DFT results

## isolated Mo adatom on 2 ML of pseudomorphic Zn on Cu(111)
r2SCAN+rVV10 results
remark: this method missed its lab check on metal adatoms; the adatom is metastable, as it's lower once it enters or rearranges the surface; functionals disagree on its spin; the added element's arrangement is assumed
ΔE_ads from the free atom (negative = exothermic): -1.790 eV